DFT results

Calculations on an O atom (bonded to 2 Ga and 1 Zn; 3.93 Å from the defect) at interstitial H (charge -1; as a hydroxyl; nearest metals Ga at 2.4 Å, In at 2.6 Å, In at 2.8 Å, Ga at 2.8 Å and In at 2.8 Å) in amorphous InGaZnO4 of low density (5.53 g/cm³) with HSE06 on r²SCAN geometries (remark: such values missed their lab check; a learned potential made the glass; the structure isn't a minimum in HSE06; metals trap two of the electrons, and in HSE06 such forms are almost never as stable as charge +1; includes a lasting rearrangement of the glass) yield a quadrupole coupling C_Q of ¹⁷O of 5.18 MHz.